ordered Ge0.75Si0.25O2 in P2/m by DFT (PBEsol) → orientationally averaged effective hole mass (harmonic average) 1.258 m0